First-principles data

Task: estimate the r²SCAN+rVV10 result for a freestanding (011)-oriented monoclinic HfO2 (P21/c) thin film with a thickness of 10 cation layers (clean surface) (remark: this method missed its lab check).
Answer: change from the bulk in the spacing between cation layers 1 and 2 (counted from the surface, mean of both faces) -17.6 %, change from the bulk in the spacing between cation layers 2 and 3 (counted from the surface, mean of both faces) 6.1 %, change from the bulk in the spacing between cation layers 3 and 4 (counted from the surface, mean of both faces) -2.8 %, change from the bulk in the spacing between cation layers 4 and 5 (counted from the surface, mean of both faces) 1.0 % and change from the bulk in the spacing between cation layers 5 and 6 (counted from the surface, mean of both faces) -1.0 %

Q: What does r²SCAN+rVV10 give for an unsupported (111) nanosheet comprising 5 cationic layers of orthorhombic Pca21-Hf0.5Zr0.5O2 (polar axis: c, ordering: alternate Hf and Zr planes, adsorbate loading per face: 1 NH3 per 45 Å²) (remark: not checked against measurements)?
A: The change from the bulk in the spacing between cation layers 1 and 2 (counted from the polarization's positive face) is -1.3 %, the change from the bulk in the spacing between cation layers 2 and 3 (counted from the polarization's positive face) is 0.7 %, the change from the bulk in the spacing between cation layers 3 and 4 (counted from the polarization's positive face) is 0.6 % and the change from the bulk in the spacing between cation layers 4 and 5 (counted from the polarization's positive face) is 0.3 %.

Q: What does r²SCAN+rVV10 give for a freestanding (100)-oriented monoclinic ZrO2 (P21/c) thin film with a thickness of 6 cation layers (after adsorption of 1 H2O per 28 Å² on each of the two surfaces) (remark: not checked against measurements)?
A: The change from the bulk in the spacing between cation layers 1 and 2 (counted from the surface, mean of both faces) is 0.3 %, the change from the bulk in the spacing between cation layers 2 and 3 (counted from the surface, mean of both faces) is 0.2 % and the change from the bulk in the spacing between cation layers 3 and 4 (counted from the surface, mean of both faces) is -0.1 %.